Simulation summary

* ZrCoSi2 in Immm: r²SCAN shear modulus 96.3 GPa, Young's modulus (Y) 243 GPa, ν 0.26, mass density 5.89 g/cm^3, B 168 GPa, universal anisotropic index 0.21